Computed values

A Ge atom (bonded to 1 B at 2.07 Å, 2 Si at 2.43 to 2.44 Å and 1 Ge at 2.44 Å; bonded to the added B; 2.0 Å into the Si0.5Ge0.5 from the interface) at a Si dangling bond (backed by two Si and one Ge, a centre of the Pb family) with B in place of the Si (charge -1; spin moment 1 μB; 1.1 Å into the Si0.5Ge0.5 from the interface) in a stack of SiO$_{2}$ on (001)-oriented Si$_{0.5}$Ge$_{0.5}$ strained to match the silicon lattice was studied in PBEsol ΔSCF on HSE06 geometries (remark: atoms' shifts narrowly missed their lab check; one small model of the interface; the alloy is an ordered stand-in), where its initial-state Ge 2p binding energy shift relative to the same atom in the defect-free structure equals -0.44 eV and its final-state (screening) contribution to the Ge 2p binding energy shift relative to the same atom in the defect-free structure equals 0.00 eV.